the reaction MoO(EtCp)* → Mo(EtCp)* + O* on Mo(110) was studied in RPBE//rev-vdW-DF2, where its activation barrier from the adsorbed reactant equals 0.37 eV. the reaction CH4* → CH3* + H* on Rh(111) precovered with 4.0 CH per nm² (1.01 nm² cell) was studied in r2SCAN+rVV10//rev-vdW-DF2 (remark: the same calculation in rev-vdW-DF2 missed its lab check on clean surfaces' barriers; the slab's lower magnetic state isn't used), where its activation barrier from the adsorbed reactant equals 0.59 eV, its reverse activation barrier from the separately adsorbed products equals 0.57 eV, its energy of the transition state relative to the gas-phase reactant equals 0.37 eV and its energy of the transition state less that on the clean surface, both relative to the gas equals 0.00 eV. the decomposition of adsorbed SiIN(CH3)2 to adsorbed SiN(CH3)2 and adsorbed I on the silicon-terminated (10-11) face of hexagonal MoSi2 was studied in rev-vdW-DF2 (remark: this method missed its lab check; the saddle has no imaginary mode on a rigid slab), where its activation barrier from the adsorbed reactant equals 0.44 eV. Within RPBE//rev-vdW-DF2, the reaction Ru(EtCp)(dmpd)* → Ru(EtCp)* + dmpd* on Ru(0001) precovered with 0.6 dmpd per nm² (1.59 nm² cell, dmpd: 2,4-dimethylpentadienyl) (remark: the path may rise further; only an estimate, as no saddle converged; further bonds break past the saddle; the reactant is unbound in this method, so this means little) is found to have an activation barrier from the adsorbed reactant of 1.37 eV. Within r2SCAN+rVV10//rev-vdW-DF2, PH_ads → H_ads + P_ads on the (111) surface of iridium (remark: the same calculation in rev-vdW-DF2 missed its lab check; the saddle is mainly another motion than the bond's breaking) is found to have an activation barrier from the adsorbed reactant of 0.48 eV. the reaction AlH2(N(CH3)3)* → AlH(N(CH3)3)* + H* on Al/Rh-terminated RhAl(110) was studied in r2SCAN+rVV10//rev-vdW-DF2 (remark: the same calculation in rev-vdW-DF2 missed its lab check), where its activation barrier from the adsorbed reactant equals 0.08 eV. the dissociation step COH(ad) → OH(ad) + C(ad) on β-Mo2N(001) with mixed Mo/N termination was studied in optB88-vdW//rev-vdW-DF2 (remark: the same calculation in rev-vdW-DF2 missed its lab check), where its activation barrier from the adsorbed reactant equals 0.07 eV. the reaction Ta(N(CH3)2)2(NH)* → Ta(N(CH3)2)2* + NH* on N-terminated ε-TaN(10-11) was studied in RPBE//rev-vdW-DF2 (remark: the saddle has no imaginary mode on a rigid slab; the barrier may be too low, as DFT didn't follow the whole path), where its activation barrier from the adsorbed reactant equals 1.23 eV. Within rev-vdW-DF2, CH2(ads) → CH(ads) + H(ads) on the Ni(111) surface (remark: this method missed its lab check) is found to have an activation barrier from the adsorbed reactant of 0.29 eV. the reaction Ru(acac)(CO)2* → Ru(CO)2* + acac* on Ru/Si-terminated CsCl-type RuSi(110) (acac: acetylacetonate) was studied in r2SCAN+rVV10//rev-vdW-DF2 (remark: the same calculation in rev-vdW-DF2 missed its lab check; the saddle is mainly another motion than the bond's breaking), where its activation barrier from the adsorbed reactant equals 1.61 eV. Within optB88-vdW//rev-vdW-DF2, the surface reaction NH(ads) → H(ads) + N(ads) on Al/Ir-terminated IrAl(110) (remark: the same calculation in rev-vdW-DF2 missed its lab check) is found to have an activation barrier from the adsorbed reactant of 1.55 eV. Within optB88-vdW//rev-vdW-DF2, the rearrangement of the cyclic adsorbate C(CH)CCCHCH to adsorbed CHCCHCHCC on the silicon-terminated (011) facet of IrSi in the b < a < c setting (remark: the same calculation in rev-vdW-DF2 missed its lab check; the barrier may be too low, as DFT didn't follow the whole path) is found to have an activation barrier from the adsorbed reactant of 1.89 eV.